Calculated properties

Calculations on monoclinic CuMg3S2Te2 [No. 5] with HSE06 (remark: doubtful: it includes the strain energy of another functional's geometry) yield a Cu2STe–Mg2STe mixing energy (I-42d endmembers as reference) of 68.69 meV/atom.